Simulation summary

- ordered Hg0.8Cd0.2S in I-4m2: PBEsol bulk modulus 60 GPa
- Al2BP2As in I-4m2: PBEsol bulk modulus 97 GPa
- Ta2NbC2Si in I4mm: PET-MAD-S 1.6 (machine-learned potential) bulk modulus 209 GPa
- ordered NaBeP0.5As0.5 in P-6m2: N12 bulk modulus 53 GPa
- Ag2Cu3Zn in P4/mmm: PET-OMat-S (machine-learned potential) bulk modulus 111 GPa
- ordered MgAl0.5In1.5O4 in R-3m: PBEsol bulk modulus 148 GPa
- MgZn2Se3 in P3m1: PET-MAD-S 1.6 (machine-learned potential) bulk modulus 55 GPa
- ZrMoN2 in P312: PET-OMat-S (machine-learned potential) bulk modulus 268 GPa
- Sc2SeTe in R-3m: MACE-MPA-0 (machine-learned potential) bulk modulus 64 GPa
- marcasite-type nickel diantimonide: PBEsol bulk modulus 101 GPa
- Na2Mg2Si2O7 in P-31m: PBEsol bulk modulus 116 GPa
- AuAlS2 in R-3m: PBEsol bulk modulus 86 GPa